DFT results

We ran r2SCAN on orthorhombic Zn<sub>2</sub>PN<sub>3</sub> [No. 36] and found that its static dielectric constant is 10.